Calculated properties

r²SCAN + SOC predicts that GaSe2 in P-1 (remark: The undoped crystal's own electrons and holes change the coefficient by 10 μV/K or more up to 10¹⁸ per cm³ at 600 K and up to 10¹⁹ at 900 K, and the second set's often at heavier doping and lower temperature too. Those values, of which some even have their sign reversed, hang on the gap, and on giving electrons and holes the same relaxation time. r2SCAN usually makes a gap too narrow. HSE06 gives these bands a gap of 1.34 eV) has an undoped Seebeck coefficient at 600 K in the density-of-states scattering model of -614 μV/K and an undoped Seebeck coefficient at 900 K in the density-of-states scattering model of -410 μV/K.

r²SCAN predicts that Ti3Mo3Ge2Si in P-62m, #189 has a plasma frequency ωp of 3.1 eV, a Fermi velocity vF (rms) of 0.26 ×10⁶ m/s, a logarithmic average phonon frequency ω_log of 19 meV, a ħω̄_2 of 22 meV, an electron-phonon coupling constant λ times mean square phonon energy of 520 meV² and a phonon energy at which the cumulative electron-phonon coupling λ(ω) reaches half its total of 20 meV.

r²SCAN predicts that CaMn2As2 in P-3m1, #164 has a frequency-pressure slope of the highest phonon mode of 3.8 cm-1/GPa, a −∂ln ν/∂ln V for the topmost phonon mode of 0.94, a lowest Grüneisen parameter among modes from 50 cm-1 upward of 0.9 and an elastic bulk modulus of 58 GPa.

r²SCAN predicts that Sb6O7(SO4)2 in Ccc2, #37 (remark: without LO-TO splitting) has a highest Γ-point phonon frequency of 1203 1/cm.

r²SCAN predicts that KHg2-type SrAl2 has a Drude plasma frequency in the a direction of 3.1 eV, a plasma frequency along the b axis of 1.8 eV and a plasma frequency ωp along c of 2.1 eV.

HSE06 + SOC predicts that electron transport in alpha-LiAlO2 in R-3m, #166 has a thermopower at 900 K for a doping level of 1e+18 cm⁻³ of -554 μV/K, a thermopower at 900 K for a doping level of 1e+19 cm⁻³ of -357 μV/K and a thermopower at 900 K for a doping level of 1e+20 cm⁻³ of -172 μV/K.

r²SCAN gives chalcopyrite AgGaS2 (remark: signs depend on the cell's orientation) a piezoelectric tensor component e14 of 0.32 C/m2 and a piezoelectric tensor component e36 of 0.12 C/m2.

r²SCAN+rVV10 gives Cs2Cr2USe6 in C2/m, #12 (absolute temperature 600 K) a κph ∥ a of 0.90 W/mK, a lattice thermal conductivity along the b axis of 0.83 W/mK and a κL,c of 0.46 W/mK.

r²SCAN predicts that edgarbaileyite (Hg6Si2O7) has a wavenumber of the most intense infrared band of 869 1/cm, a highest infrared intensity among the vibrational modes of 1988 km/mol, a combined IR intensity of all vibrational modes of 11177 km/mol and a highest polar LO phonon frequency of 1142 1/cm.

r²SCAN+rVV10 predicts that WMo3Te2Se6 in P3m1, #156 (absolute temperature 300 K) has a median vg of heat-carrying phonons along the κ_max direction of 2.3 km s⁻¹ and a median lifetime of heat-carrying phonons along the direction of highest thermal conductivity of 36 ps.

r²SCAN gives Ag2AlBO4 in I-4, #82 a computed band-gap energy of 1.33 eV.

r²SCAN and r²SCAN+rVV10 predicts that In7S10 in R32, #155 has a highest polar LO phonon frequency of 377 1/cm.

HSE06 + SOC gives RuGa2 in Fddd a Seebeck coefficient along a at zero doping and T = 600 K of 445 μV/K, a Seebeck coefficient along a at zero doping and T = 900 K of 302 μV/K, an intrinsic Seebeck coefficient along the b axis at 600 K of 310 μV/K, an intrinsic Seebeck coefficient along the b axis at 900 K of 207 μV/K, a Sc (undoped, 600 K) of 296 μV/K and a Sc (undoped, 900 K) of 204 μV/K.

r²SCAN + SOC gives p-type conduction in TlBF4 in Pnma, #62 a thermopower at 300 K for a doping level of 1e+18 cm⁻³ of 702 μV/K, a thermopower at 300 K for a doping level of 1e+19 cm⁻³ of 504 μV/K, a thermopower at 300 K for a doping level of 1e+20 cm⁻³ of 308 μV/K and a thermopower at 300 K for a doping level of 1e+21 cm⁻³ of 135 μV/K.

HSE06 + SOC predicts that electron transport in Cd2P2O7 in P-1, #2 has a thermopower at 900 K for a doping level of 1e+18 cm⁻³ of -531 μV/K, a thermopower at 900 K for a doping level of 1e+19 cm⁻³ of -334 μV/K and a thermopower at 900 K for a doping level of 1e+20 cm⁻³ of -153 μV/K.

r²SCAN + SOC predicts that p-type conduction in BaPt4As6 in C2/c, #15 (remark: The undoped crystal's own electrons and holes change the coefficient by 10 μV/K or more up to 10¹⁸ per cm³ at 600 K and up to 10¹⁹ at 900 K, and the second set's often at heavier doping and lower temperature too. Those values, of which some even have their sign reversed, hang on the gap, and on giving electrons and holes the same relaxation time. r2SCAN usually makes a gap too narrow. HSE06 gives these bands a gap of 0.64 eV) has a peak relaxation-time-normalized power factor at 300 K with S at least 100 μV K⁻¹ in absolute value of 14 ×10¹⁰ W/(m K² s).

r²SCAN gives Y3NS3 in Pnma, #62 (absolute temperature 300 K) a phonon frequency at which cumulative κ_lat reaches 50% of the total of 57 1/cm and a phonon frequency at which cumulative κ_lat reaches 90% of the total of 175 1/cm.

r²SCAN predicts that DyPdPb in P-62m has a single-axis rms displacement u_rms (Dy, 0 K) of 0.036 angstrom, a single-axis rms displacement u_rms (Pd, 0 K) of 0.043 angstrom and a single-axis rms displacement u_rms (Pb, 0 K) of 0.033 angstrom.

r²SCAN predicts that orthorhombic Co2Si has an ω_max of 425 1/cm, a mean vibrational frequency of 258 1/cm, a Debye temperature from the mean phonon frequency of 496 K, a largest phonon band gap of 44 1/cm, a phonon zero-point energy EZP of 48.1 meV per atom and an isochoric specific heat capacity (298 K) of 0.446 kJ/(kg K).

r²SCAN predicts that CuMnSnS4 in Imma has a single-axis rms displacement u_rms (Cu, 298 K) of 0.111 angstrom, a single-axis rms displacement u_rms (Mn, 298 K) of 0.093 angstrom, a single-axis rms displacement u_rms (Sn, 298 K) of 0.091 angstrom and a single-axis rms displacement u_rms (S, 298 K) of 0.092 angstrom.

r²SCAN+rVV10 predicts that PtSe4 in P21/c (at 300 K) has a median vg of heat-carrying phonons along the κ_max direction of 1.9 km s⁻¹ and a median lifetime of heat-carrying phonons along the direction of highest thermal conductivity of 23 ps.

r²SCAN gives Ba2AgScO4 in P4/mmm, #123 (absolute temperature 300 K) a median heat-carrier MFP of 11 nm, a median group velocity of heat-carrying phonons of 2.9 km s⁻¹ and a median lifetime of heat-carrying phonons of 5.7 ps.

r²SCAN + SOC gives InNbO3 in R-3, #148 (remark: The undoped crystal's own electrons and holes change the coefficient by 10 μV/K or more up to 10¹⁸ per cm³ at 900 K, and the second set's often at heavier doping and lower temperature too. Those values hang on the gap, and on giving electrons and holes the same relaxation time. r2SCAN usually makes a gap too narrow. HSE06 gives these bands a gap of 1.53 eV) a Seebeck coefficient along a at zero doping and T = 600 K of 504 μV/K, a Seebeck coefficient along a at zero doping and T = 900 K of 384 μV/K, a Sc (undoped, 600 K) of 282 μV/K and a Sc (undoped, 900 K) of 237 μV/K.

r²SCAN gives Na4RuH6 in R-3c, #167 a wavenumber of the most intense infrared band of 1286 1/cm, a highest infrared intensity among the vibrational modes of 3841 km/mol, a combined IR intensity of all vibrational modes of 10647 km/mol and a highest polar LO phonon frequency of 1441 1/cm.